loss of Br⁻ from SF₂Br on gas-phase electron attachment to leave neutral SF₂; B2GP-PLYP-D3(BJ)//ωB97X-D3(BJ) (remark: not checked against measurements); thermodynamic threshold (T = 0 K) -2.70 eV
gas-phase dissociative electron attachment e⁻ + In(allyl)Me2 → InMe2 + allyl⁻; CCSD(T)//ωB97X-D3(BJ) (remark: not checked against measurements); thermodynamic threshold (T = 0 K) 1.67 eV
gas-phase dissociative electron attachment e⁻ + SiCl3(dmp) → SiCl3⁻ + dmp, dmp: 3-dimethylaminopropyl; B2GP-PLYP-D3(BJ)//ωB97X-D3(BJ) (remark: not checked against measurements); thermodynamic threshold (T = 0 K) 1.06 eV
gas-phase dissociative electron attachment e⁻ + pyridazine → C4H3N2 (SMILES [c]1ccnnc1) + H⁻; r2SCAN-D4//ωB97X-D3(BJ) (remark: not checked against measurements); thermodynamic threshold (T = 0 K) 3.78 eV
the gas-phase dissociative electron attachment e⁻ + CH2CN → CN + CH2⁻, parent molecule: cyanomethyl radical; ωB97M-V//ωB97X-D3(BJ) (remark: not checked against measurements); thermodynamic threshold (T = 0 K) 5.52 eV
gas-phase dissociative electron attachment e⁻ + Ph → C6H4 (SMILES c1ccccc#1) + H⁻, parent molecule: phenyl radical; r2SCAN-D4//ωB97X-D3(BJ) (remark: not checked against measurements); thermodynamic threshold (T = 0 K) 3.11 eV
gas-phase dissociative ionization e⁻ + SnMe3(iPr) → SnMe3⁺ + iPr + 2 e⁻; PBE0-D3(BJ)//ωB97X-D3(BJ) (remark: not checked against measurements); thermodynamic threshold (T = 0 K) 8.80 eV
gas-phase ion-pair formation e⁻ + SnMe3(OPh) → SnMe3⁺ + OPh⁻ + e⁻; ωB97M-V//ωB97X-D3(BJ) (remark: not checked against measurements); thermodynamic threshold (T = 0 K) 7.05 eV